Computed values

bcc Sb was studied in LDA (VWN), where its mean density of states in a window of roughly ±0.2 eV centred on E_F equals 0.635 states/eV per atom and its avg. Fermi velocity v_F equals 13.91 10⁵ m/s.

Zr3MgC (#221) was studied in SCAN, where its mean density of states in a window of roughly ±0.2 eV centred on E_F equals 0.492 states/eV per atom.

ordered Hg0.2Zn0.8S0.6Se0.4 (#44) was studied in HSE06 hybrid DFT, where its computed E_g equals 1.84 eV.

Within r2SCAN meta-GGA, Ni7Nb (#187) is found to have a mean density of states in a window of roughly ±0.2 eV centred on E_F of 1.392 states/eV per atom, a Hill shear modulus of 81.89 GPa, a Hill-averaged Young's modulus of 219.2 GPa, an elastic modulus C11 of 346.1 GPa, an elastic modulus C12 of 180.3 GPa and an elastic modulus C13 of 146.2 GPa.

Within GGA-PBEsol, AuLa3N3 (#123) (+2.25% uniaxial strain along [100]) is found to have a mean density of states in a window of roughly ±0.2 eV centred on E_F of 0.266 states/eV per atom, an energy relative to the unstrained structure of 4.300 meV atom⁻¹ and a stress along the uniaxial loading direction (positive for tension) of 3.436 GPa.

Within PET-OMAD-S (machine-learned potential), Pb5ZnSe6 (C2/m) (+3% uniaxial strain along [001]) is found to have an atomic volume of 27.2 A^3/atom.

Within GGA-PBEsol, ordered ScTe0.75Se0.25 (#65) (-1.2% uniaxial strain along [100]) is found to have a mean density of states in a window of roughly ±0.2 eV centred on E_F of 0.600 states/eV per atom, an energy relative to the unstrained structure of 0.694 meV atom⁻¹ and a stress along the uniaxial loading direction (positive for tension) of -0.773 GPa.

C24H12Cl4N4O2S8 (#2) (at 3 GPa) was studied in r2SCAN meta-GGA, where its mean density of states in a window of roughly ±0.4 eV centred on E_F equals 0.069 states/eV per atom.

GeSeTe (P1) was studied in r²SCAN+rVV10, where its average electron effective mass equals 0.41 m_0.

Within vdW-DF2, Ti2TaNbCo4Al4 (Cm) is found to have a heat of formation of -0.35 eV/atom.

Within r2SCAN meta-GGA, NiCo5 (#65) is found to have an atomic volume of 10.8 A^3/atom.

ordered Mo0.25W0.75S2 (#44) (-0.5% uniaxial strain along [100]) was studied in r²SCAN+D3(BJ), where its d_max from W to its first coordination shell equals 2.407 Å and its ⟨ε_⊥⟩ equals 0.090 %.

Within vdW-DF-C09, C4H6Cl10Ge4 (#2) is found to have a hole effective mass m_h* harmonically averaged over directions of 1.786 m_0.

Zn6CoIr (#25) was studied in MACE-MPA-0 (machine-learned potential), where its lowest q = 0 optical phonon frequency ν_opt (minus sign if imaginary) equals 67.92 cm-1.

Hf2N2BrI (Pmm2) was studied in rev-vdW-DF2 (remark: doubtful), where its hole effective mass m_h* harmonically averaged over directions equals 0.412 m_0.

kotulskite (PdTe) (#194) was studied in RPA@r²SCAN, where its heat of formation equals -0.34 eV/atom. In the lab, PdTe (P63/mmc) shows a formation enthalpy of -9 kcal/mol (298 K).

rhombohedral HoOF was studied in SevenNet-0 (machine-learned potential), where its Hill shear modulus equals 60.68 GPa, its Hill-averaged Young's modulus equals 157.5 GPa, its elastic modulus C11 equals 223.9 GPa, its elastic modulus C12 equals 94.60 GPa, its elastic modulus C13 equals 88.26 GPa and its elastic modulus C33 equals 185.8 GPa.

Mn2TiB4 (#71) was studied in r2SCAN meta-GGA, where its mean density of states in a window of roughly ±0.2 eV centred on E_F equals 0.268 states/eV per atom, its spin polarization around the Fermi energy equals -2.27 % and its max. atomic spin moment m_s equals 2.517 μ_B.

Within PET-OMat-S (machine-learned potential), NiZrSi (#189) (remark: without LO-TO splitting) is found to have a highest Γ-point phonon frequency of 410 cm-1.

Within HSE06 hybrid DFT, Bi2Ba3 (#167) is found to have a computed E_g of 1.11 eV.

Within GGA-PBEsol, Ga2Ti4GeC (#164) is found to have a computed E_g of 0.00 eV.

SnGeO3 (R-3) was studied in r²SCAN-L, where its average electron effective mass equals 0.93 m_0.

Ge5SnSTeSe4 (#8) was studied in GGA-PBEsol, where its volumetric mass density equals 5.770 g/cm3, its average nearest-neighbor distance equals 2.668 Å, its lattice constant a equals 17.59 Å, its b equals 3.976 Å, its cell length c equals 8.131 Å and its cell angle beta (conventional cell) equals 104.3 deg.

HgBa2As2 (#36) (-0.8% biaxial strain in the (001) plane) was studied in HSE06 hybrid DFT, where its computed minimum direct energy gap equals 0.643 eV.

Mo4MgCa3O16 (#5) (+4.5% shear strain between [001] and [010]) was studied in HSEsol, where its computed minimum direct energy gap equals 4.310 eV.

Within AM05, Pt2AgSn4 (R-3m) (remark: doubtful: it includes the strain energy of another functional's geometry) is found to have a heat of formation of -0.31 eV/atom.

FeMg4STe4 (#82) was studied in AM05, where its mean density of states in a window of roughly ±0.2 eV centred on E_F equals 0.524 states/eV per atom, its spin polarization around the Fermi energy equals -100 % and its max. atomic spin moment m_s equals 3.227 μ_B.

ordered AsGaS1.5Te1.5 (#160) was studied in rev-vdW-DF2, where its mean density of states in a window of roughly ±0.2 eV centred on E_F equals 0.193 states/eV per atom.

Within SevenNet-0+D3(BJ) (machine-learned potential), LaLu2TaO7 (Cmcm) (+0.75% biaxial strain in the (001) plane) is found to have an energy relative to the unstrained structure of 1.326 meV atom⁻¹ and a mean biaxial stress (tension positive) of 2.121 GPa.

Al5RhRu5Nb (#119) was studied in r2SCAN meta-GGA, where its elastic modulus C33 equals 393.6 GPa, its elastic modulus C44 equals 117.4 GPa, its Voigt-Reuss-Hill Poisson ratio ν_VRH equals 0.272, its longitudinal acoustic velocity (polycrystalline average) equals 6.787 km s⁻¹, its polycrystalline shear wave velocity equals 3.799 km s⁻¹ and its Debye temperature Θ_D from the average sound velocity equals 526.5 K.

Within GGA-PBEsol, AlAsO4 (#20) is found to have a hole effective mass m_h* harmonically averaged over directions of 2.712 m_0.

Within AM05, hcp Pd (P63/mmc) is found to have a mean density of states in a window of roughly ±0.2 eV centred on E_F of 2.408 states/eV per atom and an avg. Fermi velocity v_F of 2.478 10⁵ m/s.